formula & case & method & remark & result \\
\hline
dissociation of adsorbed HCOOH into adsorbed COOH and H on PF₃-precovered Mo(110) (3.6 PF₃ per nm²) & in-plane cell area 1.12 nm² & harmonic transition-state theory on RPBE//rev-vdW-DF2 & - & lg(k_fwd/s⁻¹) at 200 °C 12.6; lg(k_fwd/s⁻¹) at 300 °C 12.9; lg(k_fwd/s⁻¹) at 400 °C 13.0; lg(k_rev/s⁻¹) at 300 °C, site-normalised, unit coverages 5.3 \\
the reaction HCN* → CN* + H* on Ir(100) & - & harmonic transition-state theory on optB88-vdW//rev-vdW-DF2 & the same calculation in rev-vdW-DF2 missed its lab check on barriers & lg(k_fwd/s⁻¹) at 200 °C 6.4; lg(k_fwd/s⁻¹) at 300 °C 7.6; lg(k_fwd/s⁻¹) at 400 °C 8.5; lg(k_rev/s⁻¹) at 300 °C, site-normalised, unit coverages 6.5; log10 γ at 300 °C, γ = reaction probability per gas-surface collision 0.0 \\
Rh(hfac)(CO)₂(ads) → Rh(CF₃C(O)CC(CF₃)O)(CO)₂(ads) + H(ads) on Rh(211) bearing 5.6 O atoms per square nanometre & 1.78 nm² cell, hfac: hexafluoroacetylacetonate & harmonic transition-state theory on optB88-vdW//rev-vdW-DF2 & the same calculation in rev-vdW-DF2 missed its lab check on clean surfaces' barriers; may be too fast, as any rise to the separated fragments isn't counted & lg(k_fwd/s⁻¹) at 200 °C -1.4; lg(k_fwd/s⁻¹) at 300 °C 1.1; lg(k_fwd/s⁻¹) at 400 °C 2.9; log10 of the unblocked reaction probability per gas-surface encounter at 300 °C (no blocking by the layer) 0.0 \\
reaction Ru(cod)(CO)3* → Ru(cod)(CO)2* + CO* on Ru(0001) precovered with 7.5 O per nm² & 1.59 nm² cell, cod: 1,5-cyclooctadiene & harmonic transition-state theory on RPBE//rev-vdW-DF2 & a ligand is bound by another atom than usual; the barrier may be far too high, as the path may not begin at the reactant's lowest pose; may be too fast, as any rise to the separated fragments isn't counted & lg(k_fwd/s⁻¹) at 200 °C 9.3; lg(k_fwd/s⁻¹) at 300 °C 10.0; lg(k_fwd/s⁻¹) at 400 °C 10.5 \\